DFT results

With r2SCAN+rVV10, we obtain for FeInUSe3 (space group Cmcm) a shortest Fe–Se bond length of 2.43 Å, a shortest U–Se bond length of 2.84 Å and a shortest In–Se bond length of 3.23 Å.
Calculations on In7Pd4Y3 (space group C2/m) with r²SCAN yield a shortest Pd–In bond length of 2.66 Å and a shortest Y–Pd bond length of 3.16 Å.
Calculations on Al3IrRu2Sc3 (space group P-62m) with r²SCAN yield a shortest Ir–Al bond length of 2.56 Å, a shortest Ru–Al bond length of 2.58 Å and a shortest Sc–Ir bond length of 2.77 Å.
Calculations on LiIO3 (space group Pna21) with r²SCAN yield a shortest I–O bond length of 1.80 Å and a shortest Li–O bond length of 1.96 Å.
With r²SCAN, we obtain for CaSr (space group Pmmn) a first-neighbor distance r(Ca–Ca) of 4.01 Å and a shortest Sr–Ca bond length of 4.03 Å.
Calculations on full-Heusler Fe2NbGa (space group Fm-3m) with r²SCAN yield a shortest Fe–Ga bond length of 2.60 Å and a shortest Fe–Nb bond length of 2.60 Å.
Calculations on B2 PdCu (space group Pm-3m) with r²SCAN yield a shortest Pd–Cu bond length of 2.58 Å.
With r2SCAN+rVV10, we obtain for Cl6IrRa (space group C2/c) a shortest Ir–Cl bond length of 2.30 Å and a shortest Ra–Cl bond length of 3.27 Å.
With r²SCAN, we obtain for Bi2Hf3ZnZr3 (space group P-62m) a shortest Hf–Zn bond length of 2.66 Å, a shortest Hf–Bi bond length of 3.02 Å and a shortest Zr–Zn bond length of 3.05 Å.
Calculations on C28H46Mn (space group P-1) with r2SCAN+rVV10 yield a shortest C–H bond length of 1.08 Å, a first-neighbor distance r(C–C) of 1.42 Å and a shortest Mn–C bond length of 2.08 Å.
With r²SCAN, we obtain for Ag4Mg3 (space group I4/mmm) a shortest Mg–Ag bond length of 2.80 Å.
With r²SCAN, we obtain for InNaO12S3Zn (space group R3c) a shortest S–O bond length of 1.46 Å, a shortest Zn–O bond length of 2.06 Å, a shortest In–O bond length of 2.10 Å and a shortest Na–O bond length of 2.40 Å.
Calculations on EuO2S2SrZn2 (space group P3m1) with r²SCAN yield a shortest Zn–O bond length of 1.89 Å, a shortest Eu–O bond length of 2.38 Å, a shortest Sr–O bond length of 2.38 Å and a shortest Zn–S bond length of 2.40 Å.
With r²SCAN, we obtain for Ba2Ga3Ge5 (space group P-4m2) a shortest Ga–Ge bond length of 2.62 Å, a first-neighbor distance r(Ge–Ge) of 2.66 Å, a first-neighbor distance r(Ga–Ga) of 2.71 Å and a shortest Ba–Ga bond length of 3.44 Å.
Calculations on Sc3BiPO (space group P21/m) with r²SCAN yield a shortest Sc–O bond length of 2.04 Å, a shortest Sc–P bond length of 2.59 Å and a shortest Sc–Bi bond length of 2.99 Å.
Calculations on FrRh5S8 (space group C2/m) with r²SCAN yield a shortest Rh–S bond length of 2.31 Å and a shortest Fr–S bond length of 3.46 Å.